DFT (PBEsol) run on WRu6Ti5 (space group Cmmm) finished: enthalpy of formation = -0.6 eV atom⁻¹
SevenNet-0 (machine-learned potential) run on Cd3S2Te (space group P63mc, No. 186) finished: enthalpy of formation = -0.6 eV atom⁻¹
DFT (r2SCAN) run on Au4Ba3La (space group P4/mmm, No. 123) finished: enthalpy of formation = -0.8 eV atom⁻¹
DFT (PBEsol) run on NiAg6 (space group I4/mmm) (remark: doubtful: the cells may differ in a second way, such as a distortion that only some of them made, so their differences needn't come from the stated change) finished: enthalpy of formation = 0.1 eV atom⁻¹
MS-B86bl run on Cu3Ni4 (space group I4/mmm, No. 139) (remark: doubtful: it includes the strain energy of another functional's geometry) finished: enthalpy of formation = 0.1 eV atom⁻¹
rev-vdW-DF2 run on F2Li2Pb2STe (space group P4mm, No. 99) finished: enthalpy of formation = -1.5 eV atom⁻¹
DFT (r2SCAN) run on O2SbSc2 (space group I4/mmm, No. 139) (remark: doubtful: it includes the strain energy of another functional's geometry) finished: enthalpy of formation = -2.8 eV atom⁻¹
AM05 run on Ba4CuMg3 (space group P4/mmm, No. 123) finished: enthalpy of formation = 0.0 eV atom⁻¹
DFT (PBEsol) run on AgLi2S2Se2Ta (space group Fmm2, No. 42) finished: enthalpy of formation = -0.8 eV atom⁻¹
DFT (r2SCAN) run on CoMn2Si (space group I4/mmm, No. 139) (remark: doubtful) finished: enthalpy of formation = -0.4 eV atom⁻¹
vdW-DF2 run on C8H2I4O4 (space group C2/m, No. 12) (remark: doubtful: it includes the strain energy of another functional's geometry) finished: enthalpy of formation = -0.4 eV atom⁻¹
DFT (r2SCAN) run on Al8CaY3 (space group R3m, No. 160) finished: enthalpy of formation = -0.5 eV atom⁻¹
DFT (LDA) run on CoW5 (space group Cmmm, No. 65) (remark: doubtful: it includes the strain energy of another functional's geometry) finished: enthalpy of formation = 0.2 eV atom⁻¹
DFT (PBEsol) run on InGeO3 (space group P-31m) finished: enthalpy of formation = -1.6 eV atom⁻¹
mBEEF run on Co3Pd2Si5 (space group P4/mmm, No. 123) (remark: doubtful: it includes the strain energy of another functional's geometry) finished: enthalpy of formation = -0.3 eV atom⁻¹
rSCAN run on Mo2S8Zr (space group C2/m, No. 12) (remark: doubtful: it includes the strain energy of another functional's geometry) finished: enthalpy of formation = -0.6 eV atom⁻¹